Computed values

compound & symmetry & method & result \\
\hline
K2CeMgS4 & P2/m, monoclinic & r²SCAN+rVV10 & mean Bader charge (K) 0.80 e; mean Bader charge (Ce) 1.97 e; mean Bader charge (Mg) 1.71 e; mean Bader charge (S) -1.32 e \\
Hf2ZrAg & P4/mmm, tetragonal & r2SCAN & mean Bader charge (Hf) 0.31 e; mean Bader charge (Zr) 0.56 e; mean Bader charge (Ag) -1.19 e \\